{"compound": "RhCl(CO) adsorbed on Rh(111) with an N precoverage of 6.0 nm⁻²", "system": "surface cell area 1.01 nm²", "method": "rev-vdW-DF2", "remark": "the layer has a lower arrangement that the search missed", "shortest Rh_ads–Rh_surf distance [Å]": 2.60, "d_min(Cl–Rh), adsorbate Cl to surface Rh [Å]": 2.39, "length of the Rh–C bond in the adsorbed state [Å]": 1.87, "length of the C–O bond in the adsorbed state [Å]": 1.15, "length of the Rh–Cl bond in the adsorbed state [Å]": 2.35}